DFT results

compound; space group; method; highest magnetic moment on any atom [μ_B]; μ_0M_s [T]; abs((N_↑ − N_↓)/(N_↑ + N_↓)) at E_F [%]; energetic preference for ferromagnetism over the lowest-lying alternative ordering [meV per magnetic atom]
Ti3Si; I-4; r2SCAN meta-GGA; 0.40; 0.00; 0.00; -5.5